First-principles data

We ran PBEsol+U on BaMnWO6 (P312) (+2% uniaxial strain along [11-20], other dimensions held) and found that its calculated band gap Eg is 2.06 eV.
When TiMo3 (P4/mmm, #123) is calculated with LDA, the enthalpy of formation is -0.14 eV atom⁻¹.
We ran HSE12 on HgIn2Te4 (P-42m, #111) and found that its calculated band gap Eg is 1.59 eV. When HgIn2Te4 (phase not stated) is measured, the band gap is 0.86 eV (298 K).
When Ba2LaNbO6 (C2/m, #12) (+2% uniaxial strain along [010], other dimensions held) is calculated with PBEsol, the calculated Eg (direct) is 3.223 eV.